Simulation summary

substitutional Ti on Si sites at the Σ11 (113)[1-10] STGB in fluorite CoSi2 (solute concentration per unit boundary area: 1.07 nm⁻²) was studied in GGA-PBEsol (remark: not checked against measurements), where its segregation energy at the most favourable site relative to the corresponding bulk CoSi2 site, negative if bound equals -0.52 eV.